## monoclinic As<sub>2</sub>Te<sub>3</sub>, Ag<sub>As</sub> center, at the 4i position with 6 Te nearest neighbours at 2.87 Å on average
r2SCAN+rVV10 results
remark: this charge state isn't settled
Ag–Te nearest-neighbour bond length for charge 0: 2.78 Å
Ag dopant offset from the lattice site at q = 0: 0.11 Å
Ag–Te nearest-neighbour bond length for charge -1: 2.71 Å
Ag dopant offset from the lattice site at q = -1: 0.29 Å
Ag–Te nearest-neighbour bond length for charge -2: 2.80 Å
Ag dopant offset from the lattice site at q = -2: 0.12 Å